Simulation summary

* the reaction Ni(CO)2* → Ni(CO)* + CO* on Al-terminated NiAl(100): rev-vdW-DF2 Ni–C distance in the transition state, breaking bond 2.69 Å, imaginary frequency of the transition state (magnitude, rigid slab) 104 cm⁻¹, net charge on the adsorbate at the saddle point (Bader partitioning) -2.25 e, ZPE difference between transition state and initial state -0.04 eV